Calculated properties

formula  symmetry  theory  result
VBr<sub>4</sub>F<sub>6</sub>  P2<sub>1</sub>/c  r2SCAN+rVV10  vanadium 3d occupation number per atom 2.6; mean energy of the filled vanadium 3d states measured from the valence band edge -5.55 eV; bromine 4p occupation number per atom 4.6; mean energy of the filled bromine 4p states measured from the valence band edge -2.47 eV; fluorine 2p occupation number per atom 5.5; mean energy of the filled fluorine 2p states measured from the valence band edge -3.86 eV
SnNi<sub>3</sub>La<sub>2</sub>Ge<sub>4</sub>  P-4m2  r2SCAN  germanium 4p occupation number per atom 2.8; centre of gravity of the occupied Ge 4p states with respect to the Fermi energy -3.37 eV
AlV<sub>12</sub>Sb<sub>3</sub>  Pmmm  r2SCAN  vanadium 3d occupation number per atom 4.1; centre of gravity of the occupied V 3d states with respect to the Fermi energy -1.38 eV; aluminum 3p occupation number per atom 2.6; centre of gravity of the occupied Al 3p states with respect to the Fermi energy -2.43 eV; antimony 5s occupation number per atom 1.4; centre of gravity of the occupied Sb 5s states with respect to the Fermi energy -10.88 eV
Ga<sub>5</sub>Ni<sub>2</sub>La<sub>4</sub>  P2/m  r2SCAN  lanthanum 5d occupation number per atom 2.2; centre of gravity of the occupied La 5d states with respect to the Fermi energy -1.90 eV; lanthanum 4f occupation number per atom 0.2; centre of gravity of the occupied La 4f states with respect to the Fermi energy -1.28 eV; nickel 3d occupation number per atom 8.9; centre of gravity of the occupied Ni 3d states with respect to the Fermi energy -1.91 eV
ZnPd<sub>2</sub>MgSr<sub>2</sub>  Ibam  r2SCAN  palladium 4d occupation number per atom 9.7; centre of gravity of the occupied Pd 4d states with respect to the Fermi energy -2.99 eV; zinc 3d occupation number per atom 10; centre of gravity of the occupied Zn 3d states with respect to the Fermi energy -7.35 eV
NpSrNa<sub>2</sub>Te<sub>4</sub>  P2/m  r2SCAN+rVV10  neptunium 6d occupation number per atom 2.3; neptunium 5f occupation number per atom 4.0; mean energy of the filled neptunium 5f states measured from the valence band edge -1.15 eV; tellurium 5s occupation number per atom 1.7; mean energy of the filled tellurium 5s states measured from the valence band edge -10.00 eV; tellurium 5p occupation number per atom 4.8
Fe<sub>3</sub>Hf<sub>2</sub>Ge  R-3m  r2SCAN  hafnium 5d occupation number per atom 3.2; centre of gravity of the occupied Hf 5d states with respect to the Fermi energy -2.34 eV; iron 3d occupation number per atom 6.8; centre of gravity of the occupied Fe 3d states with respect to the Fermi energy -2.41 eV; germanium 4s occupation number per atom 1.3; centre of gravity of the occupied Ge 4s states with respect to the Fermi energy -9.85 eV
Ag5GaAl2  Pbam  r2SCAN  silver 4d occupation number per atom 9.8; centre of gravity of the occupied Ag 4d states with respect to the Fermi energy -5.57 eV; gallium 4s occupation number per atom 1.3; centre of gravity of the occupied Ga 4s states with respect to the Fermi energy -6.69 eV; gallium 4p occupation number per atom 2.5; centre of gravity of the occupied Ga 4p states with respect to the Fermi energy -3.96 eV